Computed values

Calculations on Ta6W5Al (space group C2/m, No. 12) with HISS yield a density of states N(E) averaged over approximately EF ± 0.4 eV of 0.593 states/eV per atom.

Calculations on Y3NiGa3Si2 (space group P31m, No. 157) with r2SCAN yield a unit-cell edge length a of 6.859 angstrom and a c-axis length of 4.133 angstrom.

Calculations on Y2ScZr3N6 (space group C2/m, No. 12) with PET-OMat-S (machine-learned potential) yield a volume of 13 Å³ per atom.

With HSE03, we obtain for a (100)-oriented MgZn2SSe2 surface (space group I-4m2, No. 119) (9.9 Å slab) an ionization energy of 6.4 eV.